Simulation summary

We ran r2SCAN meta-GGA on the (116) surface of SrPd2As2 in I4/mmm and found that its surface energy is 0.8 J/m2.
When Mg2Ni2Ta2O9 (10-11) in P-3c1 is calculated with r²SCAN+U, the surface energy is 1.3 J/m2.
When the (210) surface of KBaScMoO6 in F-43m is calculated with r2SCAN meta-GGA, the surface energy is 1.1 J/m2.
We ran r2SCAN meta-GGA on TiSi11N16 (100) in Pm (remark: may be polar) and found that its surface energy is 2.3 J/m2.
When AgInZrF8 (1-20) in P-1 is calculated with r2SCAN meta-GGA, the surface energy is 0.4 J/m2.
We ran r2SCAN meta-GGA on LiCaBiMoO6 (110) in Pna2_1 and found that its surface energy is 0.4 J/m2.
When Mg11BeSi12SbAs23 (-221) in P1 is calculated with r2SCAN meta-GGA, the surface energy is 0.7 J/m2.
When Rb2Co3Ga13 (151) in Amm2 is calculated with r²SCAN+rVV10, the surface energy is 1.0 J/m2.
We ran r2SCAN meta-GGA on Nb10ZnAl4 (100) in P2/m and found that its surface energy is 2.4 J/m2.
We ran r2SCAN meta-GGA on the (111) surface of Cu3AsS4 in I-42m and found that its surface energy is 0.4 J/m2.
When Sc4GeS2 (131) in Cmcm is calculated with r²SCAN+rVV10, the surface energy is 1.2 J/m2.
We ran r2SCAN meta-GGA on Rb7Er6IrS14 (3-1-24) in R-3 and found that its surface energy is 0.4 J/m2.
When Pd5Tl3 (011) in C2/c is calculated with r2SCAN meta-GGA, the surface energy is 1.0 J/m2.
We ran r2SCAN meta-GGA on silver chromate (010) in Pnma (nonmagnetic calculation) (remark: may be polar) and found that its surface energy is 0.6 J/m2.
We ran r²SCAN+rVV10 on GdHg8Zn7PSe8S7 (11-20) in R3m and found that its surface energy is 0.4 J/m2.
When the (10-11) surface of AlB2-type YB2 in P6/mmm is calculated with r2SCAN meta-GGA, the surface energy is 1.8 J/m2.
When the (01-11) surface of Pt3Te7 in P-3 is calculated with r²SCAN+rVV10, the surface energy is 0.5 J/m2.
We ran r2SCAN meta-GGA on Sc2B3C (21-31) in P6/mmm and found that its surface energy is 2.6 J/m2.
We ran r2SCAN meta-GGA on Lu5Co4Ge10 (111) in P4/mbm (nonmagnetic calculation) and found that its surface energy is 1.5 J/m2.
We ran r2SCAN meta-GGA on Cd16PdTe16 (11-20) in R3m (remark: perhaps lowered by a distortion) and found that its surface energy is 0.4 J/m2.
When cadmium metaborate (10-11) in P6_3 is calculated with r2SCAN meta-GGA, the surface energy is 1.0 J/m2.
When NaNbTe2 (10-13) in P6_3/mmc is calculated with r2SCAN meta-GGA (remark: perhaps lowered by a distortion), the surface energy is 0.5 J/m2.
When the (10-14) surface of FeV3N4 in P63/mmc is calculated with r2SCAN meta-GGA, the surface energy is 2.7 J/m2.
We ran r²SCAN+rVV10 on OsSbAs (110) in Pmn2_1 and found that its surface energy is 1.6 J/m2.